DFT results

r2SCAN+rVV10 predicts that rutile-phase TiO₂ (strained (001) film, lattice-matched in plane to MoO₂, I4̄ structure) (remark: not checked against measurements) has an average bond length d_av of Ti of 1.928 Å, a shortest Ti–X bond (X = any bonded atom) of 1.838 Å, an effective coordination number (ECoN) of Ti of 4.9, a maximum titanium offset with respect to its site in the ideal structure of 0.24 Å and a maximum oxygen offset with respect to its site in the ideal structure of 0.07 Å.
r2SCAN+rVV10 predicts that lead-doped TiO₂ anatase (1 Pb in place of titanium and 1 vacant oxygen site in 16 formula units) (min-energy config. found, stress = 0, SG Pm) (remark: not checked against measurements) has an average bond length d_av of Ti of 1.936 Å, a shortest Ti–X bond (X = any bonded atom) of 1.754 Å, an effective coordination number (ECoN) of Ti of 5.7, a maximum titanium offset with respect to its site in the ideal structure of 0.41 Å, an average bond length d_av of Pb of 2.298 Å and a shortest Pb–X bond (X = any bonded atom) of 2.228 Å.
r2SCAN+rVV10 gives TiO₂ anatase (film orientation: (101), biaxial strain: +2%, SG: C2/m) (remark: not checked against measurements) an average bond length d_av of Ti of 1.955 Å, a shortest Ti–X bond (X = any bonded atom) of 1.915 Å, an effective coordination number (ECoN) of Ti of 5.9, a maximum titanium offset with respect to its site in the ideal structure of 0.04 Å and a maximum oxygen offset with respect to its site in the ideal structure of 0.03 Å.
r2SCAN+rVV10 gives a rutile TiO₂/SiO₂ (110) superlattice (2 and 1 cation planes in turn, stress-free, space group Cmcm) (remark: not checked against measurements; functionals give different space groups; one mode may be slightly unstable) an average bond length d_av of Ti of 1.926 Å, a shortest Ti–X bond (X = any bonded atom) of 1.897 Å, an effective coordination number (ECoN) of Ti of 5.9, a maximum titanium offset with respect to its site in the ideal structure of 0.07 Å, an average bond length d_av of Si of 1.821 Å and a shortest Si–X bond (X = any bonded atom) of 1.778 Å.
r2SCAN+rVV10 gives rutile-phase TiO₂ doped substitutionally with 1 La in place of Ti and interstitially with 1 H per 16 formula units (relaxed to zero stress, lowest-energy configuration sampled, SG P1) (remark: not checked against measurements; the rutile cell is partly reconstructed; the rutile cell can't hold a distortion that may lower it) an average bond length d_av of Ti of 1.950 Å, a shortest Ti–X bond (X = any bonded atom) of 1.817 Å, an effective coordination number (ECoN) of Ti of 5.6, a maximum titanium offset with respect to its site in the ideal structure of 0.23 Å, an average bond length d_av of La of 2.315 Å and a shortest La–X bond (X = any bonded atom) of 2.248 Å.
r2SCAN+rVV10 predicts that a rutile TiO₂/SiO₂ (110) superlattice (1 and 1 cation planes in turn, stress-free, space group Pmm2) (remark: not checked against measurements) has an average bond length d_av of Ti of 1.903 Å, a shortest Ti–X bond (X = any bonded atom) of 1.858 Å, an effective coordination number (ECoN) of Ti of 5.8, a maximum titanium offset with respect to its site in the ideal structure of 0.10 Å, an average bond length d_av of Si of 1.827 Å and a shortest Si–X bond (X = any bonded atom) of 1.794 Å.
r2SCAN+rVV10 gives (Al + P)-doped rutile TiO₂ (8-f.u. cell, Ti sites substituted with 1 Al and 1 P) (relaxed to zero stress, lowest-energy configuration sampled, SG P1) (remark: not checked against measurements) an average bond length d_av of Ti of 1.922 Å, a shortest Ti–X bond (X = any bonded atom) of 1.768 Å, an effective coordination number (ECoN) of Ti of 5.2, a maximum titanium offset with respect to its site in the ideal structure of 0.26 Å, an average bond length d_av of P of 1.555 Å and a shortest P–X bond (X = any bonded atom) of 1.535 Å.
r2SCAN+rVV10 predicts that rutile-phase TiO₂ doped substitutionally with 1 Al in place of Ti and interstitially with 1 H per 16 formula units (relaxed to zero stress, lowest-energy configuration sampled, SG P1) (remark: not checked against measurements; the rutile cell can't hold a distortion that may lower it) has an average bond length d_av of Ti of 1.948 Å, a shortest Ti–X bond (X = any bonded atom) of 1.825 Å, an effective coordination number (ECoN) of Ti of 5.8, a maximum titanium offset with respect to its site in the ideal structure of 0.23 Å, an average bond length d_av of Al of 1.909 Å and a shortest Al–X bond (X = any bonded atom) of 1.885 Å.
r2SCAN+rVV10 predicts that a rutile TiO₂ supercell (8 formula units) with 1 Pb substituting for Ti and 2 F for O (Imm2 symmetry, lowest in energy of the configurations tested, relaxed at zero stress) (remark: not checked against measurements) has an average bond length d_av of Ti of 1.919 Å, a shortest Ti–X bond (X = any bonded atom) of 1.816 Å, an effective coordination number (ECoN) of Ti of 5.3, a maximum titanium offset with respect to its site in the ideal structure of 0.57 Å, an average bond length d_av of Pb of 2.415 Å and a shortest Pb–X bond (X = any bonded atom) of 2.349 Å.
r2SCAN+rVV10 predicts that a SrTiO₃–LaScO₃ perovskite superlattice with (110) orientation (1/1 cation-layer sequence, zero stress, sp. gr. P21) (remark: not checked against measurements) has an average bond length d_av of Ti of 1.950 Å, a shortest Ti–X bond (X = any bonded atom) of 1.887 Å, an effective coordination number (ECoN) of Ti of 5.6, a maximum titanium offset with respect to its site in the ideal structure of 0.12 Å and a maximum oxygen offset with respect to its site in the ideal structure of 0.47 Å.
r2SCAN+rVV10 gives brookite TiO₂ with 1 Ba substituting for Ti and 1 O vacancy per 16 formula units (relaxed to zero stress, lowest-energy configuration sampled, SG P1) (remark: not checked against measurements; the brookite cell is partly reconstructed; the brookite cell's phonons weren't tested) an average bond length d_av of Ti of 1.931 Å, an effective coordination number (ECoN) of Ti of 5.4, an average bond length d_av of Ba of 2.622 Å and an effective coordination number (ECoN) of Ba of 6.8.
r2SCAN+rVV10 predicts that rutile TiO2 with 1 Ge for Ti in 8 formula units ((101) film clamped to the lattice of MoO2, space group P1) (remark: not checked against measurements) has an average bond length d_av of Ti of 1.947 Å, a shortest Ti–X bond (X = any bonded atom) of 1.845 Å, an effective coordination number (ECoN) of Ti of 5.3, a maximum titanium offset with respect to its site in the ideal structure of 0.21 Å, an average bond length d_av of Ge of 1.904 Å and a shortest Ge–X bond (X = any bonded atom) of 1.875 Å.
r2SCAN+rVV10 gives indium-doped TiO₂ anatase (2 In in place of titanium and 1 vacant oxygen site in 12 formula units) (relaxed to zero stress, lowest-energy configuration sampled, SG P1) (remark: not checked against measurements) an average bond length d_av of Ti of 1.922 Å, an effective coordination number (ECoN) of Ti of 5.4, an average bond length d_av of In of 2.131 Å and an effective coordination number (ECoN) of In of 5.8.
r2SCAN+rVV10 gives layered perovskite Sr₂TiO₄ (Ruddlesden-Popper) with 1 La and 1 Na in place of Sr for every 4 formula units (lowest-energy configuration in the search, zero-stress geometry, symmetry Cm) (remark: not checked against measurements) an average bond length d_av of Ti of 1.936 Å, a shortest Ti–X bond (X = any bonded atom) of 1.854 Å, an effective coordination number (ECoN) of Ti of 5.7, a maximum titanium offset with respect to its site in the ideal structure of 0.13 Å and a maximum oxygen offset with respect to its site in the ideal structure of 0.19 Å.
r2SCAN+rVV10 gives an anatase cell of 8 TiO₂ units with 1 Bi and 1 Ta occupying Ti positions (relaxed to zero stress, lowest-energy configuration sampled, SG P1) (remark: not checked against measurements) an average bond length d_av of Ti of 1.937 Å, an effective coordination number (ECoN) of Ti of 5.6, an average bond length d_av of Bi of 2.291 Å, an effective coordination number (ECoN) of Bi of 5.6, an average bond length d_av of Ta of 1.971 Å and an effective coordination number (ECoN) of Ta of 5.9.
r2SCAN+rVV10 gives anatase TiO2 with 1 Ge for Ti in 16 formula units (stress-free, space group P-4m2) (remark: not checked against measurements) an average bond length d_av of Ti of 1.944 Å, an effective coordination number (ECoN) of Ti of 6, an average bond length d_av of Ge of 1.897 Å and an effective coordination number (ECoN) of Ge of 6.
r2SCAN+rVV10 predicts that zinc-doped TiO₂ anatase (1 Zn in place of titanium and 1 vacant oxygen site in 8 formula units) (lowest-energy configuration in the search, zero-stress geometry, symmetry Cm) (remark: not checked against measurements) has an average bond length d_av of Ti of 1.915 Å, an effective coordination number (ECoN) of Ti of 5.4, an average bond length d_av of Zn of 2.005 Å and an effective coordination number (ECoN) of Zn of 4.4.
r2SCAN+rVV10 predicts that anatase TiO2 with 1 Y for Ti and 1 P for Ti in 8 formula units (lowest arrangement found, stress-free, space group Cm) (remark: not checked against measurements; the anatase cell is partly reconstructed) has an average bond length d_av of Ti of 1.922 Å, an effective coordination number (ECoN) of Ti of 5.4, an average bond length d_av of Y of 2.279 Å, an effective coordination number (ECoN) of Y of 6.7, an average bond length d_av of P of 1.616 Å and an effective coordination number (ECoN) of P of 4.6.
r2SCAN+rVV10 gives anatase TiO2 with 2 Al for Ti and 1 Mo for Ti in 8 formula units (lowest arrangement found, stress-free, space group Cm) (remark: not checked against measurements) an average bond length d_av of Ti of 1.937 Å, a shortest Ti–X bond (X = any bonded atom) of 1.835 Å, an effective coordination number (ECoN) of Ti of 5.8, a maximum titanium offset with respect to its site in the ideal structure of 0.13 Å, an average bond length d_av of Al of 1.902 Å and a shortest Al–X bond (X = any bonded atom) of 1.855 Å.
r2SCAN+rVV10 predicts that α-PbO₂-phase TiO₂ with 1 V on the Ti sublattice and 1 N on the O sublattice per 8-f.u. supercell (relaxed to zero stress, lowest-energy configuration sampled, SG P1) (remark: not checked against measurements; the α-PbO2-type cell's phonons weren't tested) has an average bond length d_av of Ti of 1.941 Å, an effective coordination number (ECoN) of Ti of 5.5, an average bond length d_av of V of 1.823 Å and an effective coordination number (ECoN) of V of 4.4.
r2SCAN+rVV10 predicts that rutile TiO2 with 1 Hf for Ti in 8 formula units ((001) film at -2% biaxial strain, space group C2/m) (remark: not checked against measurements) has an average bond length d_av of Ti of 1.945 Å, a shortest Ti–X bond (X = any bonded atom) of 1.889 Å, an effective coordination number (ECoN) of Ti of 5.9, a maximum titanium offset with respect to its site in the ideal structure of 0.09 Å, an average bond length d_av of Hf of 2.043 Å and a shortest Hf–X bond (X = any bonded atom) of 2.013 Å.
r2SCAN+rVV10 predicts that anatase TiO2 with 2 Ga for Ti and 1 O vacancy in 24 formula units (lowest arrangement found, stress-free, space group Pm) (remark: not checked against measurements) has an average bond length d_av of Ti of 1.939 Å, an effective coordination number (ECoN) of Ti of 5.8, an average bond length d_av of Ga of 1.916 Å and an effective coordination number (ECoN) of Ga of 5.
r2SCAN+rVV10 gives α-PbO₂-type TiO₂ with 2 Y and 1 W both substituting for Ti per 8 formula units (relaxed to zero stress, lowest-energy configuration sampled, SG P1) (remark: not checked against measurements; the α-PbO2-type cell is partly reconstructed; the α-PbO2-type cell's phonons weren't tested) an average bond length d_av of Ti of 1.933 Å, an effective coordination number (ECoN) of Ti of 5.3, an average bond length d_av of W of 1.894 Å, an effective coordination number (ECoN) of W of 5.4, an average bond length d_av of Y of 2.324 Å and an effective coordination number (ECoN) of Y of 7.4.
r2SCAN+rVV10 gives a rutile cell of 8 TiO₂ formula units with 2 Ti replaced with Gd and 1 O atom removed (relaxed to zero stress, lowest-energy configuration sampled, SG C2) (remark: not checked against measurements) an average bond length d_av of Ti of 1.902 Å, a shortest Ti–X bond (X = any bonded atom) of 1.763 Å, an effective coordination number (ECoN) of Ti of 4.8, a maximum titanium offset with respect to its site in the ideal structure of 0.46 Å, an average bond length d_av of Gd of 2.266 Å and a shortest Gd–X bond (X = any bonded atom) of 2.205 Å.